First-principles data

PET-MAD-S 1.6 (machine-learned potential) predicts that RbIF₆ (R-3m, No. 166) has an E_f of -2.1 eV/atom.